Computed values

TiHfZnMgN4 in P2/m, (001) plane strained biaxially by +2.4%, remaining dimensions unchanged
functional: GGA-PBEsol
lowest Γ-point phonon frequency excluding acoustic modes (imaginary reported as negative): -236.1 1/cm

W2Mo2Se7S in Cm
functional: PET-OMAD-S+D3(BJ) (machine-learned potential)
volume per atom: 18.5 Å³/atom